DFT results

Task: estimate the r²SCAN result for HfZr2Au [P4/mmm].
Answer: number of electrons in occupied 5d states per Hf atom 3.0, barycentre of the filled part of the Hf 5d band referenced to the Fermi energy -1.38 eV, number of electrons in occupied 4d states per Zr atom 3.1, barycentre of the filled part of the Zr 4d band referenced to the Fermi energy -1.64 eV, number of electrons in occupied 5d states per Au atom 9.6 and barycentre of the filled part of the Au 5d band referenced to the Fermi energy -5.28 eV

Task: estimate the r²SCAN result for Pd8SiAs2 [#12].
Answer: number of electrons in occupied 4p states per As atom 3.4 and barycentre of the filled part of the As 4p band referenced to the Fermi energy -5.01 eV

Q: What does r²SCAN give for Sr2Pd3AsP2 [#71]?
A: The number of electrons in occupied 4d states per Pd atom is 9.3, the barycentre of the filled part of the Pd 4d band referenced to the Fermi energy is -3.13 eV, the number of electrons in occupied 4s states per As atom is 1.7, the barycentre of the filled part of the As 4s band referenced to the Fermi energy is -11.33 eV, the number of electrons in occupied 4p states per As atom is 4.0 and the barycentre of the filled part of the As 4p band referenced to the Fermi energy is -3.36 eV.

Q: What does r²SCAN give for CaBeZr2N4 [Cmcm]?
A: The number of electrons in occupied 4d states per Zr atom is 2.1, the centroid of the occupied Zr 4d PDOS (E_VBM = 0) is -3.04 eV, the number of electrons in occupied 2p states per N atom is 4.3 and the centroid of the occupied N 2p PDOS (E_VBM = 0) is -2.35 eV.

Q: What does r²SCAN give for La3Al2Ge2 [#71]?
A: The number of electrons in occupied 4s states per Ge atom is 1.3, the barycentre of the filled part of the Ge 4s band referenced to the Fermi energy is -8.56 eV, the number of electrons in occupied 4p states per Ge atom is 3.0 and the barycentre of the filled part of the Ge 4p band referenced to the Fermi energy is -2.28 eV.

Q: What does r²SCAN give for NbVZn4 [#216]?
A: The number of electrons in occupied 4d states per Nb atom is 4.9, the barycentre of the filled part of the Nb 4d band referenced to the Fermi energy is -1.57 eV, the number of electrons in occupied 3d states per V atom is 4.1, the barycentre of the filled part of the V 3d band referenced to the Fermi energy is -1.00 eV, the number of electrons in occupied 3d states per Zn atom is 9.9 and the barycentre of the filled part of the Zn 3d band referenced to the Fermi energy is -7.45 eV.

Q: What does r2SCAN+U give for BaV13O18 [#1]?
A: The number of electrons in occupied 5p states per Ba atom is 5.9, the centroid of the occupied Ba 5p PDOS (E_VBM = 0) is -13.20 eV, the number of electrons in occupied 3d states per V atom is 3.3, the centroid of the occupied V 3d PDOS (E_VBM = 0) is -2.48 eV, the number of electrons in occupied 2p states per O atom is 5.0 and the centroid of the occupied O 2p PDOS (E_VBM = 0) is -5.26 eV.

Q: What does r2SCAN+rVV10 give for LiBaLaS3 [#62]?
A: The number of electrons in occupied 5p states per Ba atom is 6.0, the centroid of the occupied Ba 5p PDOS (E_VBM = 0) is -11.87 eV, the number of electrons in occupied 5d states per La atom is 1.8, the number of electrons in occupied 4f states per La atom is 0.2, the centroid of the occupied La 4f PDOS (E_VBM = 0) is -1.06 eV and the number of electrons in occupied 3p states per S atom is 5.1.

Task: estimate the r2SCAN+rVV10 result for Rb2PdCl4 [#123].
Answer: number of electrons in occupied 4p states per Rb atom 6.0, centroid of the occupied Rb 4p PDOS (E_VBM = 0) -9.12 eV, number of electrons in occupied 4d states per Pd atom 8.8, centroid of the occupied Pd 4d PDOS (E_VBM = 0) -1.39 eV, number of electrons in occupied 3p states per Cl atom 5.6 and centroid of the occupied Cl 3p PDOS (E_VBM = 0) -2.13 eV

Task: estimate the r²SCAN result for BaLaRh2In4 [#38].
Answer: number of electrons in occupied 5p states per Ba atom 5.9, barycentre of the filled part of the Ba 5p band referenced to the Fermi energy -13.53 eV, number of electrons in occupied 5d states per La atom 2.1, barycentre of the filled part of the La 5d band referenced to the Fermi energy -2.63 eV, number of electrons in occupied 4f states per La atom 0.2 and barycentre of the filled part of the La 4f band referenced to the Fermi energy -1.74 eV

Task: estimate the r2SCAN+U+rVV10 result for C2H20CuLi2N6O22P6 [P-1].
Answer: number of electrons in occupied 3d states per Cu atom 9.1, centroid of the occupied Cu 3d PDOS (E_VBM = 0) -3.20 eV, number of electrons in occupied 2p states per C atom 1.8, centroid of the occupied C 2p PDOS (E_VBM = 0) -6.09 eV, number of electrons in occupied 3p states per P atom 1.1 and centroid of the occupied P 3p PDOS (E_VBM = 0) -6.18 eV

Q: What does r²SCAN give for YPd2Bi [#59]?
A: The number of electrons in occupied 6p states per Bi atom is 3.5 and the barycentre of the filled part of the Bi 6p band referenced to the Fermi energy is -3.61 eV.

Q: What does r²SCAN give for La10Ge4N3 [I4/mmm]?
A: The number of electrons in occupied 4p states per Ge atom is 3.1, the barycentre of the filled part of the Ge 4p band referenced to the Fermi energy is -1.84 eV, the number of electrons in occupied 2p states per N atom is 3.8 and the barycentre of the filled part of the N 2p band referenced to the Fermi energy is -3.37 eV.

Task: estimate the r2SCAN+rVV10 result for C12H15CuN3O5 [P-1].
Answer: number of electrons in occupied 2p states per C atom 2.5, centroid of the occupied C 2p PDOS (E_VBM = 0) -5.81 eV, number of electrons in occupied 2p states per O atom 4.7 and centroid of the occupied O 2p PDOS (E_VBM = 0) -4.23 eV

Task: estimate the r²SCAN result for Au14GaSb [#38].
Answer: number of electrons in occupied 5d states per Au atom 9.7, barycentre of the filled part of the Au 5d band referenced to the Fermi energy -4.38 eV, number of electrons in occupied 4s states per Ga atom 1.5, barycentre of the filled part of the Ga 4s band referenced to the Fermi energy -6.30 eV, number of electrons in occupied 4p states per Ga atom 2.3 and barycentre of the filled part of the Ga 4p band referenced to the Fermi energy -4.25 eV

Task: estimate the r2SCAN+rVV10 result for Sr3AlSb3 [#64].
Answer: number of electrons in occupied 3p states per Al atom 2.1, number of electrons in occupied 5s states per Sb atom 1.7, centroid of the occupied Sb 5s PDOS (E_VBM = 0) -8.54 eV, number of electrons in occupied 5p states per Sb atom 4.5 and centroid of the occupied Sb 5p PDOS (E_VBM = 0) -1.52 eV